First-principles data

Q: What does r²SCAN give for Gd3CuAl3Ge2 [P-62m]?
A: The Al 3p electron count per atom (filled states) is 2.2, the occupied Al 3p band center relative to the Fermi level is -3.27 eV, the Ge 4s electron count per atom (filled states) is 1.3, the occupied Ge 4s band center relative to the Fermi level is -8.84 eV, the Ge 4p electron count per atom (filled states) is 2.9 and the occupied Ge 4p band center relative to the Fermi level is -2.76 eV.

Q: What does r2SCAN+rVV10 give for Cl6Cs2CuSc [Fm-3m, #225]?
A: The Cs 5p electron count per atom (filled states) is 6.0, the normalized first moment of the occupied Cs 5p projected density of states about the VBM is -7.90 eV, the Cu 3d electron count per atom (filled states) is 9.9, the normalized first moment of the occupied Cu 3d projected density of states about the VBM is -0.46 eV, the Sc 3d electron count per atom (filled states) is 1.5 and the Cl 3p electron count per atom (filled states) is 5.6.

Q: What does r²SCAN give for Ti5InAl4 [P4/mmm]?
A: The Ti 3d electron count per atom (filled states) is 3.0, the occupied Ti 3d band center relative to the Fermi level is -1.35 eV, the In 5s electron count per atom (filled states) is 1.0, the occupied In 5s band center relative to the Fermi level is -6.42 eV, the In 5p electron count per atom (filled states) is 2.4 and the occupied In 5p band center relative to the Fermi level is -3.32 eV.

Q: What does r²SCAN give for Ca3MoN4 [Pnma, #62]?
A: The Mo 4d electron count per atom (filled states) is 3.9, the normalized first moment of the occupied Mo 4d projected density of states about the VBM is -3.42 eV, the N 2p electron count per atom (filled states) is 4.4 and the normalized first moment of the occupied N 2p projected density of states about the VBM is -1.92 eV.

Q: What does r²SCAN give for Sr2PdZn6 [P-3m1]?
A: The Pd 4d electron count per atom (filled states) is 9.6, the occupied Pd 4d band center relative to the Fermi level is -2.98 eV, the Zn 3d electron count per atom (filled states) is 10 and the occupied Zn 3d band center relative to the Fermi level is -7.43 eV.

Q: What does r2SCAN+rVV10 give for Br8K3PbTl3 [R-3m, #166]?
A: The K 3p electron count per atom (filled states) is 6.0, the normalized first moment of the occupied K 3p projected density of states about the VBM is -12.20 eV, the Tl 6s electron count per atom (filled states) is 2.0, the normalized first moment of the occupied Tl 6s projected density of states about the VBM is -3.28 eV, the Tl 6p electron count per atom (filled states) is 0.8 and the Pb 6s electron count per atom (filled states) is 2.0.

Q: What does r²SCAN give for CuPd2Rh [R3m, #160]?
A: The Rh 4d electron count per atom (filled states) is 8.2, the occupied Rh 4d band center relative to the Fermi level is -2.64 eV, the Pd 4d electron count per atom (filled states) is 9.3, the occupied Pd 4d band center relative to the Fermi level is -2.86 eV, the Cu 3d electron count per atom (filled states) is 9.8 and the occupied Cu 3d band center relative to the Fermi level is -2.22 eV.

Q: What does r²SCAN give for La3N5W [I4/mcm, #140]?
A: The La 5d electron count per atom (filled states) is 1.4, the normalized first moment of the occupied La 5d projected density of states about the VBM is -2.87 eV, the La 4f electron count per atom (filled states) is 0.2, the normalized first moment of the occupied La 4f projected density of states about the VBM is -1.76 eV, the W 5d electron count per atom (filled states) is 3.5 and the normalized first moment of the occupied W 5d projected density of states about the VBM is -4.52 eV.